Calculated properties

Compound	Space group	Theory	Result
tetragonal BaSc2Bi2O	P4/mmm, #123	r2SCAN+rVV10	Sc NQCC (absolute value) 21.3 MHz; highest zero-field quadrupole resonance frequency of the Sc nuclei 4.33 MHz; electric field gradient (EFG) Vzz at bismuth nuclei 15.3 ×10²¹ V/m²; bismuth electric field gradient (EFG) asymmetry parameter 0.00; Bi NQCC (absolute value) 156 MHz; highest zero-field quadrupole resonance frequency of the Bi nuclei 26.0 MHz
rhombohedral ordered PbSe0.5S0.5	R-3m, #166	r2SCAN+rVV10	S NQCC (absolute value) 1.36 MHz; highest zero-field quadrupole resonance frequency of the S nuclei 0.679 MHz